Crystal & Functional & Remark & Nearest-neighbour distance to Mo at the preferred adsorption site [Å] & Perpendicular height over the clean surface's highest atom, in the most favorable site [Å] & net Bader charge at the lowest-energy adsorption site [e] & Absolute Hirshfeld spin moment of the adatom at its most stable site [Bohr magnetons] \\
\hline
H adatom on Mo(211) & r2SCAN+rVV10 & the slab's magnetism may be an artefact & 1.89 & 1.38 & -0.50 & 0.00 \\